Simulation summary

Q: What does ωB97M-V/SMD//B3LYP-D4 give for HF<sub>2</sub>⁻-induced Si–O bond scission in Si(CH<sub>3</sub>)(OH)<sub>2</sub>–OSiH<sub>3</sub> (low-k OSG cluster model) in aqueous solution (with 2 extra explicit water molecules and 1 M etchant, via an associative route) (remark: this method missed its lab check)?
A: The electronic complexation energy (reactant complex minus separated reactants) is -49.7 kJ/mol, the ΔE‡_el (separated reactants → TS1, Si-F bond formation) is -6.4 kJ/mol, the electronic energy of the intermediate adduct with respect to the isolated reactants is -16.7 kJ/mol, the electronic energy of the second transition state (Si–O bond breaking with hydrogen transfer) with respect to the isolated reactants is -13.1 kJ/mol and the product complex (PC) electronic energy relative to infinitely separated reactants is -57.3 kJ/mol.

Task: estimate the r2SCAN meta-GGA result for a defect pair of N substituting for O and N substituting for O in cubic yttrium sesquioxide (space group Ia-3) (charge +3, C1 symmetry, atom: the other of the defect's two N, with 1 N and 3 Y as neighbours).
Answer: largest principal self-force constant with all other atoms frozen 92.2 eV/Å², on-site force constant along the intermediate principal axis (all other atoms fixed) 6.74 eV/Å² and smallest eigenvalue of the on-site force-constant matrix with all other atoms held fixed 1.45 eV/Å²